First-principles data

DFT-PBEsol predicts that W2TiCN2 (P-6m2, no. 187) has a mean density of states in a window of roughly ±0.2 eV centred on EF of 0.247 states/eV per atom, a Voigt–Reuss–Hill shear modulus of 269.0 GPa, a Young's modulus (Voigt–Reuss–Hill average) of 647.9 GPa, an elastic modulus C11 of 712.2 GPa, an elastic modulus C12 of 204.2 GPa and an elastic modulus C13 of 147.5 GPa.

DFT-PBE gives Al4ZnAg2Pd (Amm2, no. 38) a mean density of states in a window of roughly ±0.2 eV centred on EF of 0.237 states/eV per atom.

DFT-PBEsol predicts that the (10-10) surface of TiMoN2 (P-3m1) (4.9 Å film) has a mean density of states in a window of roughly ±0.2 eV centred on EF of 0.558 states/eV per atom.

DFT-PBE gives the (001) surface of rock-salt ScBi (Fm-3m) (9.0 Å film) a mean density of states in a window of roughly ±0.2 eV centred on EF of 0.212 states/eV per atom.